Calculated properties

We ran rev-vdW-DF2 on the fragmentation of an adsorbed star-shaped C4 cluster into adsorbed CCC and a carbon adatom on molybdenum (321) (star-C4: three bare carbon atoms around a fourth) (remark: not checked against measurements) and found that its reaction energy E_rxn, non-interacting separate adsorbates is -1.31 eV.